Q: What does r²SCAN give for In4AlP4Bi (space group Imm2)?
A: The ΔHf is -0.32 eV atom⁻¹.

Task: estimate the GGA-PBEsol result for CaCdBi2S4Br2 (space group C2/m).
Answer: ΔHf -0.99 eV atom⁻¹